Computed values

compound	system	method	remark	result
gas-phase ion-pair formation e⁻ + Si(NMe2)4 → Si(NMe2)3⁺ + NMe2⁻ + e⁻	-	ωB97M-V//ωB97X-D3(BJ)	not checked against measurements	thermochemical onset at 0 K 8.63 eV
pristine Co(0001)	HfCl4 adsorbed on a full inhibitor layer of butanal (bound by butanal → C4H7O* + ½ H2; 6.1 per nm²), A = 1.47 nm² per cell	r²SCAN+rVV10	not checked against measurements	adsorption energy for molecular (undissociated) adsorption, negative if favorable -0.36 eV